First-principles data

Ni₂CuAl₅ (No. 160), neutral Al_Ni (6-fold site), 32-atom supercell, referenced to the pure elements; HSE06 (remark: doubtful: it includes the strain energy of another functional's geometry); E_f 1.48 eV
BaAu₂O₂ (No. 141), neutral V_O, 30-atom supercell, referenced to the pure elements; LDA (remark: doubtful: it includes the strain energy of another functional's geometry); E_f 2.74 eV
Pd₄AuAl (No. 12), neutral Hᵢ, 36-atom supercell, referenced to the pure elements; r²SCAN; E_f 0.24 eV
Ni₂Si₃ (No. 194), neutral V_Ni, Si-rich limit, 40-atom supercell; r²SCAN; E_f 1.34 eV
Ru₂PtNiAl₄ (No. 166), neutral Ni_Al (next to 6 Al, 1 Ni, 3 Pt and 4 Ru), 32-atom supercell, referenced to the pure elements; HSE06 (remark: doubtful: it includes the strain energy of another functional's geometry); E_f 1.82 eV
ScCu₄Ga₃O₈ (No. 10), neutral V_O (site 3 of 4), 32-atom supercell, referenced to the pure elements; r²SCAN; E_f 5.28 eV
InGa₂Al₂N₅ (No. 107), neutral V_In, 50-atom supercell, referenced to the pure elements; PBEsol; E_f 3.17 eV
Sc2InN3 (P4/mmm), neutral Sc vacancy (site 2 of 3), 48-atom cell, from the pure elements; r²SCAN; E_f 9.92 eV
Zr₆FeSn₂ (No. 189), neutral Zrᵢ, 27-atom supercell, referenced to the pure elements; PBEsol; E_f 3.40 eV
HfZr2SnSe8 (P-3m1), neutral Hf vacancy, 48-atom cell, from the pure elements; r2SCAN+D3(BJ) (remark: doubtful: the cell, or its vacuum, may be too small for this result); E_f 6.99 eV
TiTa₃Nb₂C₃ (No. 156), neutral V_Ta (site 1 of 3), 36-atom supercell, referenced to the pure elements; PET-OMAD-S (machine-learned potential); E_f 5.26 eV
Cs₂WClBr₅ (No. 107), neutral Wᵢ, 36-atom supercell, referenced to the pure elements; r²SCAN; E_f 2.74 eV